cubic GaSc3N in Pm-3m, no. 221, neutral N_Ga, 35 atoms per supercell by r2SCAN+SOC -> N(E) within ~0.4 eV of EF 0.542 states/eV per atom
Hf3Zr2C2N3 in C2/m, Sn substituting for Zr, 1 in 6 by TM -> N(E) within ~0.4 eV of EF 0.242 states/eV per atom
rhombohedral NbTiC in R3m, no. 160, neutral V_Ti (site 1 of 2), 24 atoms per supercell by vdW-DF-C09 -> N(E) within ~0.4 eV of EF 0.613 states/eV per atom
orthorhombic VMo3Se8 in Imm2, no. 44, neutral O_i, 24 atoms per supercell by r2SCAN+rVV10 -> N(E) within ~0.4 eV of EF 0.082 states/eV per atom